According to PBEsol, Pd substituting for Al in MgAl2O4 in Cmcm (1 in 12) has a calculated widest DOS gap near the Fermi level E_F of 2.233 eV and a calculated HOMO-LUMO energy gap ΔE_HL of 0.466 eV.

According to rev-vdW-DF2+U+SOC, the (101) surface of GdFe2B2 in I4/mmm (13.4 Å film) has a magnetization M of 1.82 μB per atom.

According to r²SCAN, Sc(Ta) in Ta₂O₅ in Cmmm (1 out of 12) has an energy of substitution of 3.53 eV.

At the PBEsol level, Sc₇CBr₁₂ in R3 shows a near-Fermi-level density of states (DOS, window half-width ≈ 0.4 eV) of 0.405 states/eV per atom.

According to r²SCAN, Nb₆WRh in I4/mmm has an a-axis length of 4.583 angstrom, a lattice parameter c of 13.07 angstrom, a crystallographic density D_x of 10.21 g/cm3, a mean nearest-neighbour distance of 2.801 angstrom and a shortest interatomic distance d_min of 2.798 angstrom.

At the PBEsol level, Ca4Bi3SbO14 in C2/m shows an E_mix (ref. Ca₂Bi₂O₇ and Ca₂Sb₂O₇, both Imma) of 8.381 meV per atom.

At the OFR2 level, the (10-10) surface of Sc₃Pd₂Al₃Si in P-62m (18.4 Å thick film) (remark: doubtful: it includes the strain energy of another functional's geometry) shows a surface energy γ of 1.60 J/m2.

At the PET-OMat-S (machine-learned potential) level, As(Sn) in Nb₆IrSn in Pm-3 (1 out of 4) shows an energy of substitution of -0.87 eV.

At the HSE06 level, V(Te)× (site 3 of 3) in WMoSeTe₃ in Pmm2 (calculated in a cell of 24 atoms) shows a calculated widest DOS gap near the Fermi level E_F of 0.649 eV and a calculated HOMO-LUMO energy gap ΔE_HL of 0.649 eV.

According to mBEEF, the (10-11) surface of La4InGa2 in R-3m (8.9 Å film) has a near-Fermi-level density of states (DOS, window half-width ≈ 0.2 eV) of 0.740 states/eV per atom.

At the PBEsol level, the (110) surface of IrNiO4 in I41md (6.6 Å film) shows a surface energy γ of 1.60 J/m2.

At the HSE06 level, the (111) surface of Cs₂NpBr₆ in Fm-3m (12.7 Å thick film) shows a calculated energy band gap of 3.26 eV.